Calculated properties

* [Au(C₂H₃O₂)(OH)]- in aqueous media, linear, singlet, ligand bound by 1 carboxyl O; ligand, in any protonation state: acetate: B3LYP-D4/C-PCM with no outer waters r(Au–O_carboxyl) 2.052 angstrom, Au–OH distance 2.012 angstrom